First-principles data

At the r²SCAN ΔSCF level, a pair made of the oxygen vacancy and phosphorus incorporated on the silicon sublattice ($\mathrm{V_{O}}$–$\mathrm{P_{Si}}$) in alpha-quartz silica (charge +1, atom: P with 3 O at 1.55 to 1.56 Å and 1 Si at 2.42 Å, part of the defect) (remark: such values missed their lab check, which had only other elements) shows a P 2p core-level shift with respect to P_Si in the +1 charge state of -1.29 eV, an initial-state component of the P 2p XPS chemical shift, referenced to phosphorus substituting for silicon in the +1 charge state of -0.83 eV and a final-state contribution to the P 2p core-level shift relative to P on the Si site in charge state +1 of -0.46 eV.

According to HSE06 ΔSCF on r²SCAN geometries, a vacancy of Ga in zinc-blende GaP (F-43m) (charge -3, atom: P with 3 Ga at 2.31 to 2.32 Å, 2.1 Å from the defect) (remark: such values missed their lab check, which had only other elements) has a P 2p core-level binding energy shift from the defect-free crystal of -1.67 eV.